{"formula": "Rb2TlScF6", "sg": "Fm-3m", "xc": "r²SCAN0", "computed min. direct gap [eV]": 7.12, "mass density [g/cm^3]": 4.51, "decomposition energy ΔE_d (compound minus competing phases) [meV atom⁻¹]": 44}
{"formula": "trigonal Te", "sg": "P3121", "xc": "r²SCAN+D4", "computed min. direct gap [eV]": 0.42, "experiment": "band gap 0.33 eV (hexagonal)"}
{"formula": "TlAuS2", "sg": "C2/c", "xc": "HSE06", "computed min. direct gap [eV]": 1.33}
{"formula": "TlSbSe2", "sg": "P-1", "xc": "HSE06", "computed min. direct gap [eV]": 1.42, "experiment": "TlSbSe2 (monoclinic, P21): band gap 0.82 eV (single crystal)"}
{"formula": "MnFeBr4", "sg": "R-3m", "xc": "r²SCAN+U+rVV10", "computed min. direct gap [eV]": 2.56}
{"formula": "B2 cesium hydride", "xc": "HSE06", "computed min. direct gap [eV]": 3.66, "experiment": "CsH (Fm-3m): band gap 4.4 eV (at zero pressure)"}
{"formula": "Tl2AlF5", "sg": "P4/mmm", "xc": "r2SCAN", "computed min. direct gap [eV]": 4.48}
{"formula": "RaPtI6", "sg": "P42/m", "xc": "HSE06", "computed min. direct gap [eV]": 1.17}
{"formula": "CsNaAs2O6", "sg": "P1", "xc": "HSE06", "computed min. direct gap [eV]": 5.40}
{"formula": "Y7ScO12", "sg": "R-3", "xc": "HSE06", "computed min. direct gap [eV]": 5.92}
{"formula": "LuWO4Cl", "sg": "C2/m", "xc": "PBE", "computed min. direct gap [eV]": 3.66}
{"formula": "LiBaP7", "sg": "P-1", "xc": "HSE06", "computed min. direct gap [eV]": 2.72}